DFT results

## orthorhombic Sr3TaP3O in Pnma, orthorhombic
r2SCAN+rVV10 results
bulk modulus: 54 GPa

## orthorhombic Ba8P3N in C222, orthorhombic
r2SCAN+rVV10 results
NN Ba–N separation: 2.77 Å
NN Ba–P separation: 3.12 Å

## orthorhombic CoNb3Se8 in Pmm2, orthorhombic
r2SCAN+rVV10 results
remark: metallic, and in good metals electrons carry most of the heat
Pugh ratio (K/G): 1.76
longitudinal sound velocity: 3.57 km s⁻¹
transverse sound velocity: 2.03 km s⁻¹
mean acoustic wave velocity: 2.25 km s⁻¹
Debye characteristic temperature: 242 K
κ_min: 0.55 W/m·K

## VMn5Ru6 in Cmmm
r²SCAN results
magnetisation μ_0M: 1.21 T
P(E_F): 69 %

## triclinic C8H8N4S in P-1, triclinic
r2SCAN+rVV10 results
energy above hull (E_hull): 235 meV per atom
E_coh per atom: 4.86 eV/atom
density: 1.60 g cm⁻³

## hexagonal Ta4GeC2N in P-6m2, hexagonal
r²SCAN results
N-site V_zz: -0.27 ×10²¹ V/m²
EFG asymmetry (N): 0.00
absolute value of eQV_zz/h at the nitrogen nucleus: 0.134 MHz
highest pure quadrupole resonance frequency of nitrogen: 0.101 MHz

## monoclinic CaLa2Se4 in P2/m, monoclinic
r2SCAN+rVV10 results
bulk modulus: 41 GPa

## rhombohedral Ra2PBr in R-3m, rhombohedral
r2SCAN+rVV10 results
absolute value of eQV_zz/h at the bromine nucleus: 9.51 MHz
highest pure quadrupole resonance frequency of bromine: 4.75 MHz